Computed values

## tetragonal ErCoCuB2 (I-4m2)
MACE-MPA-0 (machine-learned potential) results
remark: without LO-TO splitting
ω_max(Γ): 369 cm⁻¹